PdAuIn4 [P4/mmm], (101) surface, 14.9 Å film by vdW-DF3-opt2 → density of states within about 0.2 eV of the Fermi energy 0.435 states/eV per atom
Zr4RhGe [I422], (100) surface, 13.1 Å film by DFT-PBEsol → density of states within about 0.2 eV of the Fermi energy 1.048 states/eV per atom
Sc2Ni2Zn [Immm], (010) slab, t_film = 10.2 Å by mBEEF → density of states within about 0.2 eV of the Fermi energy 0.795 states/eV per atom
AuCrTe2 [R-3m] by DFT-r2SCAN → density of states within about 0.2 eV of the Fermi energy 0.093 states/eV per atom, degree of spin polarisation around E_F 85.52 %, largest on-site spin moment 3.251 μ_B
VCr8 [I4/mmm], (110) surface, 12.0 Å film by HSE12s → density of states within about 0.2 eV of the Fermi energy 0.574 states/eV per atom
Mn4GaC2As [P-6m2], (11-20) slab, t_film = 5.8 Å by DFT-HSE06 → density of states within about 0.2 eV of the Fermi energy 0.298 states/eV per atom, degree of spin polarisation around E_F -13.22 %, largest on-site spin moment 3.172 μ_B
Mg2La3In [P4/mmm], (110) slab, t_film = 11.0 Å by r2SCAN+rVV10 → density of states within about 0.2 eV of the Fermi energy 1.034 states/eV per atom
Ag8In [I4/mmm], (100) slab, t_film = 8.7 Å by DFT-PBEsol → density of states within about 0.2 eV of the Fermi energy 0.316 states/eV per atom
Ti3Zn2O, (001) thin film, around 8 Å in thickness, indices relative to the ordered structure's axes by DFT-r2SCAN → density of states within about 0.2 eV of the Fermi energy 0.764 states/eV per atom
Ni3InAl2 [P4/mmm] by GAM → density of states within about 0.2 eV of the Fermi energy 0.372 states/eV per atom
dinickel silicide, (100) thin film, ~8 Å thick, outermost Ni replaced by Co by PBEsol+SOC → density of states within about 0.2 eV of the Fermi energy 0.557 states/eV per atom, largest on-site spin moment 0.724 μ_B, maximum magnitude of the site-projected orbital moment 0.066 μ_B
Ba5Mg4In4 [C2/m], (101) slab, t_film = 4.7 Å by DFT-r2SCAN → density of states within about 0.2 eV of the Fermi energy 0.882 states/eV per atom
MoNiCu2 [P4mm], (110) surface, 5.5 Å film by DFT-PBEsol (remark: doubtful) → density of states within about 0.2 eV of the Fermi energy 0.987 states/eV per atom
Sc2InS [R-3m] by DFT-r2SCAN → density of states within about 0.2 eV of the Fermi energy 0.472 states/eV per atom, mean Fermi speed 4.463 10⁵ m/s
Ta2AgF12 [P-1], sheet, 2 layers by DFT (LDA) → density of states within about 0.2 eV of the Fermi energy 0.381 states/eV per atom
NbWPd2Si2 [P21/m], (010) slab, t_film = 5.5 Å by DFT-PBEsol → density of states within about 0.2 eV of the Fermi energy 0.802 states/eV per atom
Fe3Ni4 [Immm], (110) slab, t_film = 10.1 Å by DFT-PBEsol → density of states within about 0.2 eV of the Fermi energy 0.931 states/eV per atom, degree of spin polarisation around E_F -61.50 %, largest on-site spin moment 2.824 μ_B
AuSn [Pnma], (110) slab, t_film = 9.9 Å by WC (remark: doubtful) → density of states within about 0.2 eV of the Fermi energy 0.388 states/eV per atom
β-USi2 [P6/mmm], (11-20) surface, 8.0 Å film by PBEsol+SOC → density of states within about 0.2 eV of the Fermi energy 2.060 states/eV per atom
Ba5Mg4Ga [P4/mmm], (101) slab, t_film = 8.1 Å by DFT-PBEsol (remark: doubtful) → density of states within about 0.2 eV of the Fermi energy 1.150 states/eV per atom
BaPdSb2 [Cmcm] by r2SCAN-L (remark: doubtful) → density of states within about 0.2 eV of the Fermi energy 0.327 states/eV per atom
TiTaMo2 [P4mm] by r2SCAN+SOC → density of states within about 0.2 eV of the Fermi energy 1.013 states/eV per atom, mean Fermi speed 4.273 10⁵ m/s
CaScSb [I4/mmm] by DFT-r2SCAN → density of states within about 0.2 eV of the Fermi energy 1.030 states/eV per atom
CoNi2Al2 [I4/mmm], (001) surface, 21.5 Å film by mBEEF → density of states within about 0.2 eV of the Fermi energy 0.550 states/eV per atom
MgHfBi, (100) thin film, thickness ≈ 11 Å, indexed as {110} in the underlying tetragonal cell, Al substituted for the outermost Mg by DFT (LDA) → density of states within about 0.2 eV of the Fermi energy 0.478 states/eV per atom
Sc3CF3 [R-3], free-standing 2D crystal, 2 monolayers by rVV10 → density of states within about 0.2 eV of the Fermi energy 0.462 states/eV per atom
Y2RhGa3 [P63/mmc], (10-10) slab, t_film = 9.4 Å by vdW-DF-C09 → density of states within about 0.2 eV of the Fermi energy 0.507 states/eV per atom
Ca2Ni3CuSi2 [P3m1], (11-20) slab, t_film = 6.0 Å by DFT-PBEsol → density of states within about 0.2 eV of the Fermi energy 0.619 states/eV per atom
Pt8Pd, (110) thin film, around 12 Å thick, {100} surface in the parent cubic setting, substitutional Ni on the outermost Pt sites by DFT-r2SCAN → density of states within about 0.2 eV of the Fermi energy 0.952 states/eV per atom, degree of spin polarisation around E_F -44.15 %, largest on-site spin moment 1.140 μ_B
MgPtPd4 [Cmmm], (010) slab, t_film = 17.4 Å by r2SCAN+SOC → density of states within about 0.2 eV of the Fermi energy 1.009 states/eV per atom
MoAl [P4/nmm], (100) slab, t_film = 9.6 Å by DFT-r2SCAN → density of states within about 0.2 eV of the Fermi energy 0.734 states/eV per atom
Ni3Fe [P4/nmm], (100) slab, t_film = 6.1 Å by DFT-PBEsol → density of states within about 0.2 eV of the Fermi energy 1.393 states/eV per atom, degree of spin polarisation around E_F -73.53 %, largest on-site spin moment 2.876 μ_B